Q: What does DFT-PBEsol give for PbB2Se3S [C2]?
A: The electron effective mass is 0.34 m_e.

Q: What does DFT-PBEsol give for magnesite (MgCO$_{3}$) (biaxially strained by -0.75% in the (0001) plane)?
A: The electron effective mass is 1.18 m_e.

Task: estimate the DFT-r2SCAN result for Cs2SI4 [I4/mmm].
Answer: electron effective mass 0.63 m_e

Task: estimate the DFT-PBEsol result for LiZn$_{2}$AlSe$_{4}$ [I$\bar{4}$].
Answer: electron effective mass 0.16 m_e

Task: estimate the DFT-PBEsol result for ordered LaIn$_{0.5}$Ga$_{0.5}$O$_{3}$ [R$\bar{3}$].
Answer: electron effective mass 0.52 m_e

Task: estimate the DFT-r2SCAN result for MgZn$_{2}$Se$_{3}$ [I$\bar{4}$m2].
Answer: electron effective mass 0.15 m_e

Task: estimate the DFT-r2SCAN result for Cs₄OBrI [#107].
Answer: electron effective mass 0.40 m_e

Q: What does DFT-r2SCAN give for BaZnPH [P3m1]?
A: The electron effective mass is 0.22 m_e.

Q: What does mTASK give for Pb$_{5}$Hg$_{2}$S$_{6}$Se [Imm2]?
A: The electron effective mass is 0.97 m_e.

Q: What does DFT-HSE06 give for AgCdVSO3 [P1] (remark: doubtful)?
A: The electron effective mass is 0.87 m_e.

Task: estimate the DFT (LDA) result for LaInCN$_{2}$O$_{2}$ [P3m1].
Answer: electron effective mass 0.77 m_e

Task: estimate the TM result for ordered CdSe$_{0.5}$S$_{0.25}$Te$_{0.25}$ [Pm].
Answer: electron effective mass 0.09 m_e

Task: estimate the r²SCAN-L result for ordered Mg$_{2}$Si$_{0.5}$Ge$_{0.5}$O$_{4}$ [P3m1].
Answer: electron effective mass 0.45 m_e

Task: estimate the DFT-PBEsol result for CaGa$_{2}$As$_{2}$O$_{7}$ [R32].
Answer: electron effective mass 1.58 m_e

Task: estimate the DFT-r2SCAN result for Mg$_{2}$Bi$_{3}$As [C2].
Answer: electron effective mass 0.08 m_e

Task: estimate the DFT-PBEsol result for RbKPtH$_{2}$ [R3m].
Answer: electron effective mass 0.68 m_e

Task: estimate the r²SCAN+D3(BJ) result for AgZn2AlSe2S2 [Fmm2].
Answer: electron effective mass 0.19 m_e

Q: What does optB88-vdW give for Pb$_{2}$TeI$_{2}$ [R$\bar{3}$m]?
A: The electron effective mass is 0.24 m_e.

Q: What does HLE17 give for ordered CuIn$_{0.5}$Al$_{0.5}$S$_{0.5}$Se$_{1.5}$ [P1]?
A: The electron effective mass is 0.18 m_e.

Q: What does DFT-PBEsol give for Sr$_{2}$AuP [R3m]?
A: The electron effective mass is 0.36 m_e.

Task: estimate the DFT-r2SCAN result for In$_{2}$AlNP$_{2}$ [I$\bar{4}$m2].
Answer: electron effective mass 0.09 m_e

Q: What does DFT (LDA) give for CdPb$_{2}$SeTe$_{2}$ [I$\bar{4}$m2] (remark: doubtful)?
A: The electron effective mass is 0.35 m_e.

Task: estimate the DFT (LDA) result for Mg5ZnTeS2Se3 [P1].
Answer: electron effective mass 0.17 m_e

Task: estimate the DFT-r2SCAN result for Li$_{2}$CaSiSe$_{4}$ [I$\bar{4}$].
Answer: electron effective mass 0.73 m_e